formula; space group; case; functional; remark; result
NaAgHgGeSSe3; P1, triclinic; +1% equibiaxial strain in (010); PET-OMat-S (machine-learned potential); without LO-TO splitting; highest Γ-point phonon frequency 337 cm^-1
Sr2Li2SSeF2; P4mm; -; SevenNet-l3i5 (machine-learned potential); -; bulk modulus 52 GPa
Ta2Ru3IrAl2; P4mm, tetragonal; -; MACE-MPA-0 (machine-learned potential); -; "G_VRH 99.39 GPa; polycrystalline Young's modulus (Hill) 264.6 GPa; C11 346.7 GPa; C12 185.4 GPa; C13 225.3 GPa; C33 402.3 GPa"
TiNb3S5Se3; P3m1, trigonal; -; r²SCAN+rVV10; -; enthalpy of formation -1.23 eV per atom